First-principles data

Within DFT (PBEsol), Ga2InB2As5 (I-4m2) (remark: doubtful: the gap is so narrow that the bands may be inverted) is found to have a hole mass (harmonic mean over directions) of 0.089 m_e.
Within DFT (PBE), Na3SbSeS3 (R3m) (-1.5% biaxial strain parallel to (0001)) is found to have a volume of 24 Å³ per atom.
W2SSeTe2 (P3m1) (-3% biaxial strain parallel to (0001)) was studied in r2SCAN+D3(BJ), where its hole mass (harmonic mean over directions) equals 1.199 m_e, its energy relative to the unstrained cell equals 28.12 meV/atom and its mean in-plane stress, positive in tension equals -7.072 GPa.
In4P2AsSb (Cm) was studied in DFT (PBEsol), where its density equals 5.276 g/cm³, its mean distance to the nearest neighbour equals 2.592 Å, its lattice constant a equals 14.30 Å, its lattice constant b equals 4.304 Å, its lattice constant c equals 7.454 Å and its β of the conventional cell equals 100.0 °.
Within PET-MAD-S 1.6 (machine-learned potential), CsPbBrCl2 (P4/mmm) is found to have a volume of 38 Å³ per atom.
Within optB86b-vdW, wurtzite Si0.5Ge0.5 (P63mc) is found to have a calculated band gap of 0.5 eV. In experiments on Si0.5Ge0.5 (alloy, amorphous), the optical gap is 1.43 eV (film, hydrogenated a-Si,Ge:H, about 50 at.% Ge, magnetron sputtered, Tauc plot).
Within SevenNet-0 (machine-learned potential), Al3CoIr2 (C2/m) (uniaxial strain ε = -2.4% along [010]) is found to have an energy relative to the unstrained cell of 1.893 meV/atom and a uniaxial stress, positive in tension of -2.061 GPa.
Within DFT (PBE), Y4Pd4AlBi (P4/m) (-1.5% uniaxial strain along [100]) (remark: doubtful) is found to have an energy relative to the unstrained cell of 1.251 meV/atom.
Within r2SCAN meta-GGA, Ga2In3P2As3 (R3m) (external pressure of 2 GPa) is found to have a calculated smallest direct gap of 0.443 eV.
Ti3TaSi2Ge2 (Pmmm) (uniaxial strain ε = +4.5% along [010]) was studied in DFT (PBE), where its density of states within about 0.2 eV of the Fermi level equals 0.631 states/eV per atom, its energy relative to the unstrained cell equals 11.74 meV/atom and its uniaxial stress, positive in tension equals 5.500 GPa.
Within GLLB-SC, CsRbSnF6 (P3m1) is found to have an electron effective mass of 0.98 electron masses.
Within DFT (PBEsol), CrTiC2 (R-3m) is found to have a volume of 9 Å³ per atom.
Pb3NP (Pm-3m) was studied in DFT (PBEsol), where its density equals 9.399 g/cm³, its mean distance to the nearest neighbour equals 2.654 Å, its lattice constant a equals 4.902 Å and its mean distance from the Pb site to its 2 nearest neighbours equals 2.451 Å.
Pb5C3 (Pmm2) was studied in DFT (PBEsol), where its density equals 9.883 g/cm³, its mean distance to the nearest neighbour equals 2.401 Å, its lattice constant a equals 3.703 Å, its lattice constant b equals 8.646 Å, its lattice constant c equals 5.626 Å and its mean distance from the Pb site to its first shell of neighbours equals 2.505 Å.
Within DFT (PBE), ZnCd3Te2Se2 (Cmm2) (+0.5% biaxial strain parallel to (010)) is found to have an electron effective mass of 0.05 electron masses.
Within DFT (PBE), AlIn5P6 (Pm) (+1% biaxial strain parallel to (001)) is found to have a longest distance from In to its first shell of neighbours of 2.638 Å and a strain normal to the (001) plane of -0.535 %.
Al3CrO6 (R3) (external pressure of 3 GPa) was studied in SCAN, where its largest spin moment on one atom equals 2.831 μB.
Within GW (G0W0@PBE), matlockite-type bismuthyl iodide is found to have a calculated smallest direct gap of 2.744 eV. In the lab, BiOI (P4/nmm) shows a smallest direct gap of 1.94 eV (298 K, optical absorption).
Al3Ga3P5As (P3m1) (+1% biaxial strain parallel to (0001)) was studied in DFT (PBEsol), where its lattice constant a equals 3.909 Å, its lattice constant c equals 19.05 Å, its density equals 3.425 g/cm³, its mean distance to the nearest neighbour equals 2.380 Å, its shortest distance from Al to its first shell of neighbours equals 2.375 Å and its longest distance from Al to its first shell of neighbours equals 2.421 Å.
cubic perovskite lanthanum chromium oxide was studied in DFT (PBEsol) (remark: not the ground state), where its largest spin moment on one atom equals 2.186 μB. Measurements on LaCrO3 (Pnma) find an ordered moment of 2.45 μB (for Cr, 4.2 K).
NiMoWTa (F-43m) was studied in EAM (force field) (remark: without LO-TO splitting), where its highest zone-center phonon equals 206 cm⁻¹.
Within DFT (PBE), Ag6ZnSi (Pmm2) is found to have a formation energy of 0.1 eV per atom.
ordered InP0.75As0.25 (Amm2) was studied in PBE+D3(BJ), where its lowest optical phonon at the zone centre (negative if imaginary) equals 45.22 cm⁻¹.
zirconium(IV) bromide (ZrBr4) (P2/c) (-1.5% biaxial strain parallel to (001)) was studied in r2SCAN+D3(BJ), where its calculated band gap equals 3.1 eV.